Calculated properties

compound; symmetry; system; method; Seebeck coefficient at 300 K (doping 1e+18 per cm³) [μV/K]; Seebeck coefficient at 300 K (doping 1e+19 per cm³) [μV/K]; Seebeck coefficient at 300 K (doping 1e+20 per cm³) [μV/K]; Seebeck coefficient at 300 K (doping 1e+21 per cm³) [μV/K]
K2Zn(NH2)4; P-1, No. 2; free holes; r2SCAN+SOC; 629; 431; 239; 79